First-principles data

Pb2ZrTiO6 in No. 160, point defect Y(Pb), at the 3a Wyckoff position with 9 O nearest neighbours, average distance 2.77 Å
functional: DD-RSH-CAM
remark: this charge state isn't settled
d_NN(Y–O) at q = +1: 2.20 Å
Δr(Y) from the lattice site, q = +1: 0.46 Å
d_NN(Y–O) at q = 0: 2.26 Å
Δr(Y) from the lattice site, q = 0: 0.10 Å

an O vacancy in amorphous Ga-Zn oxide (Ga:Zn = 1:2), 156-atom sample no. 5
functional: r2SCAN + transition-state theory
remark: a learned potential made the glass; not checked against measurements
log10(D [cm²/s]) (q = +2, T = 100 °C): -19.7
log10(D [cm²/s]) (q = +2, T = 200 °C): -15.4
log10(D [cm²/s]) (q = +2, T = 300 °C): -12.7
log10(D [cm²/s]) (q = +2, T = 400 °C): -10.8